Computed values

According to DFT (r2SCAN), gruzdevite (Cu<sub>6</sub>Hg<sub>3</sub>Sb<sub>4</sub>S<sub>12</sub>) has a main component V<sub>zz</sub> of the EFG tensor at Hg of 9.07 ×10²¹ V/m², a η<sub>Q</sub>(Hg) of 0.52, a magnitude of the Hg quadrupole coupling constant of 84.9 MHz and a highest Hg NQR frequency of 44.3 MHz.
At the DFT (r2SCAN) level, orthorhombic Sc<sub>2</sub>ZrPt [#63] shows a main component V<sub>zz</sub> of the EFG tensor at Pt of 33.2 ×10²¹ V/m² and a η<sub>Q</sub>(Pt) of 0.46.
According to DFT (r2SCAN), monoclinic Cu<sub>2</sub>HgGeSeS<sub>3</sub> [#8] has a magnitude of the Hg quadrupole coupling constant of 99.1 MHz, a highest Hg NQR frequency of 51.2 MHz and a η<sub>Q</sub>(Ge) of 0.21.
At the DFT (r2SCAN) level, orthorhombic CaMg<sub>2</sub>Pt [#62] shows an energy width ΔE of the hyperbolic window of 0.00 eV.
According to DFT (r2SCAN), hexagonal Hf<sub>3</sub>Ir<sub>2</sub>Au<sub>3</sub> [#189] has a magnitude of the Ir quadrupole coupling constant of 421 MHz, a highest Ir NQR frequency of 211 MHz, a main component V<sub>zz</sub> of the EFG tensor at Au of 28.7 ×10²¹ V/m², a η<sub>Q</sub>(Au) of 0.25, a magnitude of the Au quadrupole coupling constant of 380 MHz and a highest Au NQR frequency of 192 MHz.
At the DFT (r2SCAN) level, tetragonal Y<sub>2</sub>IrO<sub>6</sub> [#136] shows a main component V<sub>zz</sub> of the EFG tensor at Ir of -4.82 ×10²¹ V/m², a η<sub>Q</sub>(Ir) of 0.10, a magnitude of the Ir quadrupole coupling constant of 95.2 MHz and a highest Ir NQR frequency of 47.7 MHz.
At the r²SCANh level, Nb [Im-3m] shows a unit cell dimension a of 3.304 Å. When Nb (Im-3m) is measured, a = 3.3 Å (293 K, X-ray diffraction).
According to r²SCAN+rVV10, the 193Ir Mössbauer spectrum of Ba2RhIr [R3m] has an Ir quadrupole splitting of 3.00 mm/s, a main component V<sub>zz</sub> of the EFG tensor at Ir of 19.5 ×10²¹ V/m² and a η<sub>Q</sub>(Ir) of 0.00.
According to DFT (r2SCAN), lacunar spinel GaMo<sub>4</sub>Se<sub>8</sub> has a conduction-band density-of-states effective mass of 3.3 mₑ, an effective conduction band density of states (300 K) of 1.5e+20 cm⁻³, a ΔE to next CB (same spin) of 0.80 eV, a ΔE from CBM to opposite-spin CBM of 0.75 eV, a m<sub>h</sub>* of 7.1 mₑ and a m<sub>h</sub>* (DOS) of 7.7 mₑ.
At the hybrid DFT (HSE06) level, the As 3d5/2 core level of In4Sb3As [P-43m] shows a binding energy relative to the Fermi level of 40.17 eV.
At the DFT (r2SCAN) level, the 197Au nuclear gamma resonance (NGR) spectrum of orthorhombic Sr<sub>3</sub>Pd<sub>2</sub>Au<sub>2</sub>Sn<sub>4</sub> [#71] shows an Au quadrupole splitting of 3.52 mm/s, a main component V<sub>zz</sub> of the EFG tensor at Au of 32.4 ×10²¹ V/m² and a η<sub>Q</sub>(Au) of 0.37.
At the HSE06 + spin-orbit coupling level, electrons in Bi2Ge3S6 [C2/m] shows a highest power factor normalised by the relaxation time at 300 K of 4.2 ×10¹⁰ W/(m K² s), a highest power factor normalised by the relaxation time at 600 K of 9.0 ×10¹⁰ W/(m K² s) and a highest power factor normalised by the relaxation time at 900 K of 16 ×10¹⁰ W/(m K² s).